Within rev-vdW-DF2, the reaction SiH3N(CH3)2* → SiH2N(CH3)2* + H* on Si-terminated tetragonal MoSi2(112) precovered with 5.6 I per nm² (1.24 nm² cell) (remark: this method missed its lab check on clean surfaces' barriers; the surface itself rearranges; the layer rearranges into a higher form than its reference, and a lower one may exist; the search may have missed a lower arrangement of the layer; any barrier to entering the layer is left out) is found to have an apparent activation energy relative to the gas-phase reactant of 0.13 eV. (CH₃)₃CNH₂(a) → CH₃C(CH₂)(CH₃)NH₂(a) + H(a) on the Mo(110) surface with a preadsorbed bromine density of 5.3 atoms/nm² (1.12 nm² of surface per periodic cell) was studied in r²SCAN+rVV10//rev-vdW-DF2 (remark: the same calculation in rev-vdW-DF2 missed its lab check on clean surfaces' barriers; the layer rearranges into a higher form than its reference, and a lower one may exist; any barrier to entering the layer is left out), where its apparent activation energy relative to the gas-phase reactant equals -0.26 eV. Within r²SCAN+rVV10//rev-vdW-DF2, the reaction CH3CH(CH3)OH* → CH3CH(CH2)OH* + H* on Rh(111) precovered with 2.5 Me-amd per nm² (1.57 nm² cell, Me-amd: N,N'-dimethylacetamidinate) (remark: the same calculation in rev-vdW-DF2 missed its lab check on clean surfaces' barriers; any barrier to entering the layer is left out; the slab's lower magnetic state isn't used) is found to have an apparent activation energy relative to the gas-phase reactant of -0.22 eV. Within r²SCAN+rVV10//rev-vdW-DF2, CuI* → Cu* + I* on Al-terminated θ-CuAl₂(001) with 15.7 Al/nm² preadsorbed (1.46 nm² of surface per periodic cell) (remark: the same calculation in rev-vdW-DF2 missed its lab check on clean surfaces' barriers; the surface itself rearranges) is found to have an apparent activation energy relative to the gas-phase reactant of -3.91 eV and a change in apparent activation energy relative to the clean surface, both measured from the gas phase of -0.53 eV. SiH₃CH₃* dissociating to SiH₂CH₃* + H* on Ni/Si-terminated NiSi(111) at 1.9 Me-amd/nm² (1.54 nm² cell, Me-amd: N,N'-dimethylacetamidinate) was studied in RPBE//rev-vdW-DF2 (remark: the search may have missed a lower arrangement of the layer), where its apparent activation energy relative to the gas-phase reactant equals 0.46 eV. Within RPBE//rev-vdW-DF2, Al(C₂H₅)₃* → Al(C₂H₅)₂* + C₂H₅* on F-precovered, Al-terminated RuAl(100) (11.2 F/nm²) (1.07 nm² of surface per periodic cell) (remark: the layer rearranges into a higher form than its reference, and a lower one may exist; any barrier to entering the layer is left out) is found to have an apparent activation energy relative to the gas-phase reactant of -0.11 eV. Within rev-vdW-DF2, the surface reaction H₂O* → OH* + H* over Ru(0001) in the presence of 2.5 adsorbed acac groups per nm² (1.59 nm² cell, acac: acetylacetonate) (remark: this method missed its lab check on clean surfaces' barriers; any barrier to entering the layer is left out) is found to have an apparent activation energy relative to the gas-phase reactant of -0.04 eV. the dissociation of adsorbed CH₃CH₂OH into adsorbed CH₂CH₂OH and H on the Ir(111) surface precovered with 1.9 MeCp ligands per nm² (1.61 nm² of surface per periodic cell) was studied in optB88-vdW//rev-vdW-DF2 (remark: the same calculation in rev-vdW-DF2 missed its lab check on clean surfaces' barriers; any barrier to entering the layer is left out), where its apparent activation energy relative to the gas-phase reactant equals 0.24 eV.